{"formula": "aluminum", "sg": "Fm-3m", "case": "defect pair of an Al vacancy and a N interstitial", "xc": "RPBE + defect scattering theory", "residual resistivity in the dilute limit [μΩ cm per at.%]": 4.81}
{"formula": "single O vacancy in the near-interface region of an amorphous Al2O3/(-201)-oriented β-Ga2O3 structure", "case": "0.7 Å into the amorphous Al2O3 from interface 2, total charge +2, reaction: H in the O vacancy + H on a nearby anion → the vacancy + H2", "xc": "HISS + transition-state theory with a kT/h prefactor", "remark": "one path at one site in one model; the reactants have a lower arrangement; not checked against measurements", "log10 of the zero-point-corrected forward rate per second (at 125 °C)": 6.1, "log10 of the zero-point-corrected forward rate per second (at 400 °C)": 9.1}
{"formula": "non-crystalline In–Ga–Zn oxide with [In]:[Ga]:[Zn] = 4:2:3", "case": "O atom (neighbours Zn at 1.95 Å (which has 4 O), Ga at 1.97 Å (5 O), In at 2.07 Å (5 O)), melt-quench model no. 6, without defects, 1 eV smearing, energy calibration from the experimental ZnO peak position", "xc": "LAK with a full core hole on r2SCAN geometries", "remark": "such values missed their lab check; a learned potential made the glass", "onset of the O K-edge absorption (where the cross-section reaches 0.25 Mb) [eV]": 531.49, "centroid of the O K-edge absorption (over 528 to 548 eV) [eV]": 538.49, "peak energy of the O K-edge absorption (1st of 5 peaks) [eV]": 533.8, "peak energy of the O K-edge absorption (2nd of 5 peaks) [eV]": 535.4, "peak energy of the O K-edge absorption (3rd of 5 peaks) [eV]": 537.9, "peak energy of the O K-edge absorption (4th of 5 peaks) [eV]": 540.4}
{"formula": "the gas-phase insertion AlF3 + SiHCl → Al(SiHClF)F2", "xc": "transition-state theory with Eckart tunneling on CCSD(T)//ωB97X-D3(BJ)", "remark": "the same calculation in ωB97M-V missed its lab check on rates; in ωB97M-V at 300 °C it's limited by collisions, so only an upper bound; overstated, as the saddle lies below the reactants; may be far slower at low pressure", "log10 of the rate constant in cm³ molecule⁻¹ s⁻¹ (100 °C, high-pressure limit)": -9.4, "log10 of the rate constant in cm³ molecule⁻¹ s⁻¹ (200 °C, high-pressure limit)": -9.4, "log10 of the rate constant in cm³ molecule⁻¹ s⁻¹ (300 °C, high-pressure limit)": -9.4, "log10 of the rate constant in cm³ molecule⁻¹ s⁻¹ (400 °C, high-pressure limit)": -9.4}
{"formula": "scandium nitride", "sg": "Fm-3m", "case": "pure shear stress on the (110) plane in the [1-10] direction", "xc": "HSE06 on r2SCAN geometries", "remark": "the same calculation in r2SCAN missed its lab check; in r2SCAN an instability sets in before the peak", "ideal shear strength (estimated at r2SCAN's peak strain) [GPa]": 22.5}
{"formula": "a Si vacancy near the interface of HfO2/SiO2 on Si(110)", "case": "2.8 Å into the Si from interface 1, the upper (110) face of Si against SiO2, at a site bonded to 4 Si", "xc": "HSE06", "remark": "one site in one model", "net spin moment (charge state +1) [μB]": 1, "shortest distance across the vacancy, Si-Si (charge state +1) [Å]": 2.63, "largest Hirshfeld spin of one atom, on Si (charge state +1) [μB]": 0.41}
{"formula": "hydrogenated amorphous silicon, with 10% H (modelled as H12Si108)", "case": "one Xe atom, at one cell's bottleneck, centred 1.38 Å from the nearest atom of the undisturbed glass, closest contact Xe to Si 2.67 Å", "xc": "r2SCAN+rVV10", "remark": "not checked against measurements; a learned potential made the glass; bonds of the glass change; what the saddle joins is unconfirmed; the barrier is only a lower bound for its path; another electronic state may be lower; a lower path may be missing", "barrier to permeation (highest point of the easiest path through the glass, relative to the free gas) [eV]": 6.34, "barrier to diffusion (highest point of the easiest path through the glass, relative to the lowest site) [eV]": 5.92, "zero-point correction to the barrier to permeation [eV]": 0.01}
{"formula": "amorphous Si3N4 with surface densities of 4.3 F per nm² and 4.3 NH per nm²", "case": "surface Si atom (bonded to 4 N, and to N of the adsorbate; 1.5 Å below the adsorbate-free surface's top heavy atom) beside intact adsorbed NH3, θ = 0.86 nm⁻²", "xc": "r2SCAN ΔSCF on r2SCAN+rVV10 geometries", "remark": "its lab check passed, but had no case like this; one small patch, and a learned potential made the glass; the surface is metastable, as it has a lower form", "core-level Si 2p3/2 binding energy (from the vacuum level of the adsorbate-free surface, calibrated to one measured line) [eV]": 107.16, "core-level Si 2p3/2 binding-energy shift (relative to the substrate's own line) [eV]": 0.15, "initial-state part of the Si 2p3/2 shift (relative to the substrate's own line) [eV]": 0.09, "final-state (screening) part of the Si 2p3/2 shift (relative to the substrate's own line) [eV]": 0.06}
{"formula": "platinum dialuminide", "sg": "Fm-3m", "case": "CaF2 prototype, uniform dilation under tensile load", "xc": "PBEsol", "remark": "not checked against measurements; in r2SCAN an instability sets in before the peak", "ideal hydrostatic tensile strength (first peak of the true stress) [GPa]": 21.6, "engineering mean linear strain at the peak stress [%]": 14}
{"formula": "CHCNH2* on Al/Cu-terminated θ-CuAl2(101)", "xc": "rev-vdW-DF2", "remark": "this method missed its lab check on binding energies", "harmonic free energy of adsorption at 10 Pa (200 °C) [eV]": -1.13, "harmonic free energy of adsorption at 10 Pa (300 °C) [eV]": -0.85, "harmonic free energy of adsorption at 10 Pa (400 °C) [eV]": -0.57}
{"formula": "intermediate IM2 in the attack of HBr on AlCl2(H2O)-PH2 (a molecular model of AlP) leading to Al–P cleavage in water", "case": "3 further explicit waters, etchant at 1 mol/L, its parts already together, a path on which the metal first binds the new group; at this point: with the bond whole and a new group other than water on the metal", "xc": "B3LYP-D4/C-PCM", "Al-P distance (bond to the leaving group) [Å]": 2.527, "Al-Br distance (new bond) [Å]": 2.592, "angle between the new bond and the bond to the leaving group [degrees]": 83}
{"formula": "gas-phase oxidative addition of CH3CH2I to the rhodium complex Rh(hfac)(CO), yielding Rh(C2H5)(hfac)I(CO)", "case": "hfac: hexafluoroacetylacetonate", "xc": "transition-state theory with Eckart tunneling on ωB97M-V//ωB97X-D3(BJ)", "remark": "this method missed its lab check on rates; overstated, as the saddle lies below the reactants; may be far slower at low pressure; backside and radical paths weren't searched", "log10 of the reaction probability per collision (100 °C, high-pressure limit)": -1.4, "log10 of the reaction probability per collision (200 °C, high-pressure limit)": -2.4, "log10 of the reaction probability per collision (300 °C, high-pressure limit)": -3.1, "log10 of the reaction probability per collision (400 °C, high-pressure limit)": -3.5}
{"formula": "β-Ga2O3", "sg": "C2/m", "case": "Hf on Ga's site next to Zn on Ga's site, charge +1, spin 1/2, on the Ga site with 4 O at a mean 1.84 Å and the Ga site with 6 O at a mean 2.00 Å, about C1 symmetry, nucleus: Ga with 4 O at 1.83 to 1.88 Å, 3.26 Å from the atom with the most spin", "xc": "HSE06", "remark": "the isotropic part lacks core polarization", "isotropic ⁶⁹Ga hyperfine coupling a [MHz]": -30.3, "axial ⁶⁹Ga hyperfine coupling b (A∥ = a + 2b) [MHz]": 0.49}
{"formula": "the aqueous cleavage of the Si-O bond of Si(OSiH3)(CH3)2-OSiH3 (a cluster model of a low-k organosilicate) by OH⁻ with N(CH3)4⁺", "case": "3 further explicit waters, etchant at 1 mol/L, its parts already together, associative path", "xc": "ωB97M-V/SMD//B3LYP-D4", "remark": "this method missed its lab check", "gas-phase electronic part of the Gibbs energy barrier at 25 °C [kJ/mol]": -49.5, "continuum solvation part of the Gibbs energy barrier at 25 °C [kJ/mol]": 33.5, "zero-point part of the Gibbs energy barrier at 25 °C [kJ/mol]": 12.2, "thermal enthalpy part of the Gibbs energy barrier at 25 °C [kJ/mol]": -3.0, "entropic (-TΔS) part of the Gibbs energy barrier at 25 °C [kJ/mol]": 64.0}
{"formula": "SiMeCl3 adsorbed on bare monoclinic HfO2(-111)", "case": "intact molecule, surface coverage 0.76 nm^-2", "xc": "r2SCAN+rVV10", "remark": "at best metastable, as a reacted form is lower in r2SCAN+rVV10", "net Bader charge on the adsorbate [e]": 0.08, "vacuum level shift on adsorption [eV]": 0.76}
{"formula": "decomposition of surface-bound Rh(CH2CHCH2)3 to surface-bound Rh(CH2CHCH2)2(CH2CHCH) and H on Rh(111) with 1.9 coadsorbed CH2CHCH2 per nm²", "case": "lateral cell area: 1.57 nm²", "xc": "harmonic transition-state theory on rev-vdW-DF2", "remark": "this method missed its lab check on clean surfaces' barriers; the barrier may be far too high, as the path may not begin at the reactant's lowest pose; any barrier to entering the layer is left out; may be too fast, as any rise to the separated fragments isn't counted", "log10 of the reaction probability per collision from the gas (300 °C, if the layer doesn't block it)": 0.0}
{"formula": "molecular N2 trapped interstitially in an amorphous In/Ga/Zn oxide, In:Ga:Zn = 3:2:1", "case": "void-adjacent site average", "xc": "HSE06", "remark": "a learned potential made the glass; not checked against measurements; a lower hop is often missed; one hop doesn't show how mobile it is", "lowest single-hop barrier (charge 0, N2 moves to another place) [eV]": 1.59}
{"formula": "Ti2AlN", "sg": "P63/mmc", "case": "Ag migration by the vacancy mechanism, on Al's site, paired with a vacancy of Al", "xc": "PBEsol on r2SCAN geometries", "remark": "the same calculation in r2SCAN missed its lab check; diffusion in real samples may be far faster", "activation energy of diffusion with equilibrium vacancies (against bulk Al) [eV]": 3.98}
{"formula": "interstitial O near the interface of amorphous Al2O3 on bixbyite In2O3(001)", "case": "2.7 Å into the amorphous Al2O3 from interface 2, bonded to 1 Al + 1 In + 1 O at charge +2, bonded to 3 Al at charge -2, Fermi level at the VBM of bixbyite In2O3, against O2 molecules", "xc": "HSE06", "remark": "one site in one model; the defect moves or rebonds away from this site; its depth differs with its charge; not checked against measurements", "formation energy (charge -1) [eV]": 3.69}
{"formula": "bare hexagonal La2O3(0001)", "case": "ordered monolayer of C6H6O (R-OH → RO* + H*, R = phenyl, H* on a surface anion), 4.99 molecules per nm², 2 per cell", "xc": "r2SCAN+rVV10 on rev-vdW-DF2 geometries", "remark": "this kind of calculation missed its lab check; such changes were mostly too negative; includes a rearrangement of the surface", "change in work function on coating (the step in the vacuum level, with no band bending) [eV]": -0.18}
{"formula": "gaseous W(SiMe3)F5", "case": "name: pentafluoro(trimethylsilyl)tungsten", "xc": "G0W0@ωB97X-D3(BJ)//ωB97X-D3(BJ)", "remark": "not checked against measurements", "binding energy of occupied level 13 (counted from the highest, with levels of like energy grouped) [eV]": 15.8, "binding energy of occupied level 14 (counted from the highest, with levels of like energy grouped) [eV]": 15.9, "binding energy of occupied level 15 (counted from the highest, with levels of like energy grouped) [eV]": 16.8, "binding energy of occupied level 16 (counted from the highest, with levels of like energy grouped) [eV]": 16.9, "binding energy of occupied level 17 (counted from the highest, with levels of like energy grouped) [eV]": 17.0, "binding energy of occupied level 18 (counted from the highest, with levels of like energy grouped) [eV]": 17.7}
{"formula": "interstitially incorporated La in amorphous Ni50Zr50", "case": "largest interstitial voids as initial sites, relaxed, arithmetic mean over sites", "xc": "PBEsol on r2SCAN geometries", "remark": "not checked against measurements; a learned potential made the glass; some hops end in hardly any well; other atoms move most in some hops", "solution energy at the easiest hop's saddle (against bulk La) [eV]": 2.48}
{"formula": "non-crystalline In–Ga–Zn oxide with [In]:[Ga]:[Zn] = 1:2:1", "case": "Ga atom (bonded to 3 O; to 4 O without the defect; 2.37 Å from the defect) at an O vacancy (charge 0; the missing O was bonded to 1 In and 2 Ga; nearest metals Ga at 1.6 Å, In at 1.9 Å, Ga at 2.4 Å, Zn at 2.8 Å and In at 3.6 Å)", "xc": "r²SCAN", "remark": "such values missed their lab check; a learned potential made the glass", "quadrupole coupling C_Q of ⁷¹Ga [MHz]": 64.3, "field-gradient asymmetry η": 0.16}
{"formula": "ordered Mg0.25Zn0.75Se", "sg": "P-43m", "case": "substitutional Re on the Zn site, ordered alloy", "xc": "DD-RSH-CAM", "zero phonon line (hole capture at charge 0) [eV]": 1.49, "relaxation energy (hole capture at charge 0) [eV]": 0.49, "mean phonon energy (hole capture at charge 0) [meV]": 22, "lower bound on the Huang Rhys factor (hole capture at charge 0)": 21.8, "classical barrier to nonradiative capture (hole capture at charge 0) [eV]": 0.51, "emission peak if radiative (hole capture at charge 0) [eV]": 1.00}
{"formula": "hydroxylated (111) surface of bixbyite-type In2O3 with a bridging OH coverage of 3.4 nm⁻²", "case": "surface In atom (bonded to 5 O; 1.3 Å below the adsorbate-free surface's top heavy atom) beside reacted SiMe3Cl (split into C3H9Si (on O) and Cl (on In)), θ = 0.56 nm⁻²", "xc": "r2SCAN+rVV10", "remark": "other products may be lower", "shortest bond length In-O [Å]": 2.07, "longest bond length In-O [Å]": 2.22}
{"formula": "near-interface Si dangling bond with two O and one Si back-bonds at SiO2 on Si(110)", "case": "1.4 Å into the amorphous SiO2 from interface 1, total charge 0, reaction: Si-H + HCl → Si-Cl + H2", "xc": "RPBE", "remark": "one path at one site in one model; the products have a lower arrangement; not checked against measurements", "reverse barrier [eV]": 1.53, "reaction energy (final less initial state) [eV]": -0.25}
{"formula": "hydroxylated monoclinic ZrO2(-111) surface (4.5 bridging OH/nm²)", "case": "surface O atom (bonded to 3 Zr, and to B of the adsorbate; 0.9 Å below the adsorbate-free surface's top heavy atom) beside intact adsorbed BF3, θ = 0.75 nm⁻²", "xc": "r2SCAN on r2SCAN+rVV10 geometries", "remark": "a bond of the surface opens", "Bader charge of O (ground state) [e]": -1.50, "Bader charge of O (with the core hole, counting its charge) [e]": -0.89}
{"formula": "amorphous In-Ga-Zn oxide (In:Ga:Zn = 2:1:3)", "case": "In atom (with a share of the trapped electrons; neighbours O at 2.16, 2.26, 2.33, 2.40 and 2.42 Å; nearest metal Zn at 2.77 Å; 3.04 Å from the defect) at interstitial H (charge -1; as a hydroxyl; nearest metals Zn at 2.2 Å, In at 2.4 Å, In at 2.6 Å, Zn at 2.7 Å and Zn at 2.8 Å)", "xc": "r²SCAN", "remark": "a learned potential made the glass; it may ionize in a larger cell; metals trap two of the electrons, and in HSE06 such forms are almost never as stable as charge +1", "gain of s electrons in the atom's sphere (relative to the same atom without the defect)": 0.11}
{"formula": "gaseous P(NH2)(OtBu)2", "case": "name: aminobis(tert-butoxy)phosphine", "xc": "binary-encounter-Bethe (BEB) theory on G0W0 levels//ωB97X-D3(BJ)", "remark": "this method missed its lab check", "peak total electron-impact ionization cross section [Å²]": 33.2}
{"formula": "amorphous InGaZnO4 with no adsorbates", "case": "band of the symmetric C-H stretch of CH3 bonded to Al (the higher in wavenumber of 2 such; one mode per cell) at the reacting site before the step AlMe2* → AlMe* + Me* (earlier: AlMe3 monomer dissociates at its bond to Me), A_cell = 1.2 nm²", "xc": "PBEsol", "remark": "one small patch, and a learned potential made the glass", "mean length of the stretching bonds [Å]": 1.105}
{"formula": "polar orthorhombic ZrO2 (space group Pca2_1) with 3.12% of the cations replaced by Y and 3.12% by V", "case": "σ = 0, one Zr30YVO64 SQS supercell, coherent polarization reversal with polar/spacer layer exchange", "xc": "LDA", "remark": "not checked against measurements", "switching barrier [meV per formula unit]": 23.8, "energy of the reversed state relative to the start, with the dopants left in place [meV per formula unit]": -1.2, "spontaneous polarization (half the charge switched along c) [μC/cm²]": 52.4}
{"formula": "As diffusion along the coincidence interface of Rh(111) with Al-terminated α-Al2O3(0001)", "case": "matched at 3:1 surface cells, rotated by 30°, Al2O3 strained by -2.2% and -2.2%", "xc": "RPBE", "remark": "the same calculation in r2SCAN missed its lab check; an idealized interface; the cell's two interfaces act on each other across the thin layer", "migration barrier of the pair of substitutional As and a vacancy on Rh sites (along [-101]) [eV]": 1.21, "migration barrier of the pair of substitutional As and a vacancy on Rh sites (along [1-21]) [eV]": 1.21}